Simulation summary

* O vacancy decorated with NH near the interface of amorphous Al₂O₃ on amorphous InGaZnO₄, in the amorphous InGaZnO₄, 1.5 Å away from interface 1: HSE06 (remark: one site in one model; a nearby site is lower; a lower state of another sort isn't counted; a lower structure may be missing; not checked against measurements) passivation reaction energy (negative if exothermic) exchanging atoms with N₂ molecules and H₂ molecules, Fermi level at mid-gap of amorphous InGaZnO₄ 0.16 eV, E_pass for NH₃ passivation with H₂ evolution, negative if exothermic, EF = midgap of amorphous InGaZnO₄ 1.27 eV